Nb4C3N [P2/c] by r2SCAN => nearest neighbours (Nb–C) 2.16 Å, nearest neighbours (Nb–N) 2.29 Å
LiRhCl₄ [P2/m, No. 10] by r2SCAN+rVV10 => energy above hull 27 meV/atom, cohesive energy 3.42 eV/atom, density 3.49 g/cm³
CeY₃Ru₃ [R3m, No. 160] by r2SCAN => plasma frequency 2.95 eV, rms Fermi velocity 3.74 ×10⁵ m/s, resistivity times mean free path 22.6 ×10⁻¹⁶ Ω m², lowest plasma frequency 2.94 eV, highest plasma frequency 2.96 eV, resistivity times mean free path along best axis 22.3 ×10⁻¹⁶ Ω m²
Eu(SO₄)(OH) [P2₁/c, No. 14] by r2SCAN => electron density of states mass 18 m_e, effective density of conduction states at 300 K 1.9e+21 per cm³, distance to the next conduction band of its spin 0.00 eV, distance to the conduction bottom of the other spin 3.89 eV, hole mass 11 m_e, hole density of states mass 11 m_e